Calculated properties

Task: estimate the r2SCAN+rVV10 result for vacancy-compensated Sc-doped Hf₀.₅Zr₀.₅O₂ in the antipolar Pbca structure, 12.5% Sc on cation sites, 3.12% V_O on O sites (polar-phase (111) in-plane lattice, ε∥ = 0%, this phase in its lowest-energy epitaxial orientation, single quasirandom Hf₁₄Zr₁₄Sc₄O₆₂ supercell).
Answer: O effective coordination number 3.4 and mean bond distance of O to its bonded neighbours 2.134 Å

Q: What does r2SCAN+rVV10 give for Sr-substituted polar orthorhombic Hf₀.₅Zr₀.₅O₂ with Sr on 3.12% of cation sites and 1.56% of the O sites vacant to compensate it (polar-phase (111) in-plane lattice, ε∥ = +1%, this phase in its lowest-energy epitaxial orientation, single quasirandom Zr₁₆Hf₁₅SrO₆₃ supercell)?
A: The O effective coordination number is 3.3 and the mean bond distance of O to its bonded neighbours is 2.142 Å.